{"formula": "chlorine substituting for oxygen in amorphous InGaZnO₄ generated with a cooling rate of 3 K/ps", "case": "oxygen site, original nearest neighbors: Zn 1.99 Å, In 2.03 Å, In 2.05 Å", "xc": "HSE06", "remark": "a learned potential made the glass; not checked against measurements; one site in one model; includes a lasting rearrangement of the glass", "transition level below conduction band (+1/-1) [eV]": -0.70}